compound & system & theory & remark & switching barrier [meV per 8-atom cell] \\
\hline
single-layer NbOBr$_2$ with the NbOI$_2$-type structure & with +2% strain applied biaxially, polarization flipped uniformly at constant lattice parameters & HSE06 on r2SCAN+rVV10 geometries & not checked against measurements; not at this method's own saddle & 114.95 \\
single-layer NbOCl$_2$ with the NbOI$_2$-type structure & at +2% strain along the metal-oxygen chain axis with the other axis held, uniform polarization reversal at fixed lattice & PBEsol & not checked against measurements & 79.59 \\